Simulation summary

* V_In centre in the near-interface region of Al2O3 on cation-terminated In0.5Ga0.5As(001), 6.4 Å into the In0.5Ga0.5As from interface 2, the lower cation-terminated (001) face of In0.5Ga0.5As against Al2O3, at a site bonded to 4 As: r²SCAN (remark: one site in one model; a metastable level in HSE06; the same calculation in HSE06 missed its lab check) Et − Ev (-1/-2), In0.5Ga0.5As 0.15 eV